Simulation summary

(001)-oriented polar orthorhombic Hf0.5Zr0.5O2 (space group Pca2_1) between short-circuited (110)-oriented molybdenum electrodes (t = 8 cation layers, ordered alloy, bcc Mo strained to film, monodomain, abrupt interfaces, P = 0 for cubic fluorite, +1/2 H per outermost cation at top interface, P down (away from top)) was studied in PBEsol on r²SCAN+rVV10 geometries (remark: the same calculation in HSE06 missed its lab check), where its Schottky barrier for electrons ΦBn (P away from the contact) equals 1.33 eV, its electron barrier height for polarization directed toward the interface equals 1.17 eV, its Φp (P pointing away from the interface) equals 2.71 eV and its EF − EV at the interface that the polarisation points towards equals 2.87 eV.